Simulation summary

When H_i in a-In-Zn-O (In:Zn = 1:1) (H bound to Zn/In at 1.61/2.04 Å, q = -1, no O closer to H than the one at 2.47 Å) is calculated with r2SCAN (remark: a learned potential made the glass; this method's wavenumbers just missed their lab check), the top harmonic frequency among the H vibrations is 1580 cm-1 and the Bader atomic charge of H is -0.44 e.

When Ti substituting for Al at the (112)[1-10] symmetric tilt grain boundary in θ-CuAl2 (substituting on the most open Al site, one solute atom per 0.83 nm²) is calculated with r2SCAN (remark: not checked against measurements), the solute segregation energy, referenced to a substitutional site in bulk CuAl₂ (negative values favour segregation) is -0.03 eV.

When the reaction [C6H14Si]H* + RuO4 → [C6H14Si]ORuO2(OH)* at a full inhibitor layer of butyl(dimethylamino)dimethylsilane (bound by SiMe2(nBu)(NMe2) + H* → SiC6H15* + C2H7N; 2.1 per nm²), less one molecule per cell, on a-SiO₂ (4.1 OH/nm²) (1.45 nm² supercell, gas pressure 10 Pa) is calculated with transition-state theory on optB88-vdW//r2SCAN+rVV10 (remark: not checked against measurements; one patch of a glass that a learned potential made; the slab has a lower form; with estimated vibrations), the Arrhenius activation energy referenced to the adsorbed state at 250 °C is 1.01 eV, the log10 k_fwd (k_fwd in s⁻¹, adsorbed reactant) at 250 °C is 2.3, the log kb (base 10, backward reaction, s⁻¹) at 250 °C is -0.2 and the lg of the reactive collision probability at the surface at 250 °C is -8.8.

We ran PBEsol on Mn diffusing interstitially in bixbyite In₂O₃ (path: the lowest for long-range travel, charge +3) (remark: depends on the cell's size; a rival form or path lies close; the supercell may bias an open shell's anisotropy; not checked against measurements) and found that its rate of change of the diffusion barrier with equibiaxial tensile strain in the (001) plane, lowest value over orientations is -63 meV/%, its biaxial strain sensitivity of the activation energy for migration, (001) plane, tension positive, signed maximum over orientations is -38 meV/%, its smallest signed change in migration barrier per unit tensile strain over all orientations, uniaxial stress along [110] is -27 meV/% and its largest (most positive) strain coefficient of the migration energy among orientations, under uniaxial tension along [110] is 2 meV/%.

We ran RPBE//rev-vdW-DF2 on the reaction CH3C(CH2)O* + O* → CH2C(CH2)O* + OH* on Ru(10-15) (remark: the barrier may be too low, as DFT didn't follow the whole path) and found that its activation barrier from reactants adsorbed at infinite separation is 1.57 eV.

We ran r2SCAN on a vacancy of Ga next to a vacancy of N in wurtzite GaN (P63mc) (net spin 1 μB at charge +1 and 0 μB at charge 0) and found that its total mass-weighted distortion ΔQ (+1/0) is 1.50 amu^½ Å and its maximum ionic displacement between the +1 and 0 charge states is 0.10 angstrom.

When a single Cu adatom on one layer of pseudomorphic Co on Cu(100) is calculated with transition-state theory on RPBE with PBEsol's prefactor (remark: not checked against measurements; the added element's arrangement is assumed; the prefactor is assumed, and may be tenfold off), the exchange rate per path with a surface atom at 25 °C is 7.3e+06 s⁻¹, the exchange rate per path with a surface atom at 100 °C is 1e+08 s⁻¹, the exchange rate per path with a surface atom at 250 °C is 2e+09 s⁻¹ and the exchange rate per path with a surface atom at 400 °C is 1.1e+10 s⁻¹.

We ran HISS + transition-state theory with a kT/h prefactor on an N DB with two Al back bonds and one Ga back bond near the Si₃N₄/Al₀.₂₅Ga₀.₇₅N interfaces on the polar faces (0.8 Å into the Al0.25Ga0.75N from interface 2, the N face, (000-1), of Al0.25Ga0.75N against Si3N4, total charge 0, reaction: N-H + H′2 → N-H′ + HH′) (remark: one path at one site in one model; an end point may not be fully relaxed; more than one step, with one saddle converged; not checked against measurements) and found that its log10 of the forward rate constant (s⁻¹) from the ZPE-corrected barrier at 125 °C is 0.7 and its log10 of the forward rate constant (s⁻¹) from the ZPE-corrected barrier at 400 °C is 5.9.

When Au at an interstitial site (Auᵢ) in Si (N↑ − N↓ equivalent to 0 μB at q = +1 and 1 μB at q = 0) is calculated with r2SCAN (remark: one charge is never the lowest (negative U)), the total mass-weighted distortion ΔQ (+1/0) is 16.42 amu^½ Å and the maximum ionic displacement between the +1 and 0 charge states is 1.14 angstrom.

When an isolated system of one neutral calcium atom and one neutral scandium atom (lowest-energy state found, with respect to the isolated atoms) is calculated with scalar-relativistic CCSD(T) (remark: not checked against measurements; less sure, as one determinant describes the pair poorly), the interatomic potential at 0.6 Å is 541.1 eV, the interatomic potential at 2 Å is 3.621 eV and the interatomic potential at 2.2 Å is 2.494 eV.

When MeCp adsorbed on Al/Sc-terminated Al3Sc(111) is calculated with r2SCAN+rVV10//rev-vdW-DF2 (remark: the same calculation in rev-vdW-DF2 missed its lab check), the formation energy ΔEf with respect to gaseous CH₄ and H₂ is 5.69 eV.

When SrSn₃ (R3̄m, No. 166) (after r2SCAN structural relaxation) is calculated with LAK + Boltzmann transport with a constant mean free path (remark: the same calculation in r2SCAN missed its lab check), the weak-field ordinary Hall coefficient at 295 K with the magnetic field along the a axis is 8.62 ×10⁻¹⁰ m³/C, the ordinary Hall resistivity per unit field ρH/B at 295 K for weak B along c (negative for electron-like conduction) is 5.08 ×10⁻¹⁰ m³/C and the direction-averaged ordinary low-field Hall coefficient RH at 295 K (negative for electrons) is 7.44 ×10⁻¹⁰ m³/C.

When an Al atom (bonded to 4 O at 1.73 to 1.83 Å; 1.0 Å into the amorphous Al2O3 from the interface) in a stack of amorphous Al₂O₃ on the (001) surface of bixbyite In₂O₃ is calculated with r2SCAN ΔSCF on HSE06 geometries (remark: atoms' shifts narrowly missed their lab check; one small model of the interface; the frozen core made Al's shifts 12% off in test molecules), the ΔBE(Al 2p) vs. the amorphous Al₂O₃ interior mean is -0.25 eV.

When B2 MgAu is calculated with RPBE (remark: not checked against measurements), the (ħω_p)² is 73.6 eV².

When an interstitial Sr impurity in carbon-doped silicon oxide (SiCOH) with 2 CH3 per 3 Si (charge state 0, averaged over the lowest-energy site in each cell) is calculated with r2SCAN (remark: not checked against measurements; the glass is a bond-switching model), the solution energy referenced to bulk Sr is -0.07 eV and the solution energy relative to a free Sr atom is -1.90 eV.

When atomic Cl adsorbed on bare C54-TiSi2(001) (coverage 0.64 per nm²) is calculated with RPA@PBEsol//r2SCAN+rVV10 (remark: not checked against measurements; the clean slab may have lower forms; the thin slab distorts; the surface is metastable, as it has a lower form; a bond of the surface opens), the Ead (negative values indicate attraction to the surface) is -3.83 eV.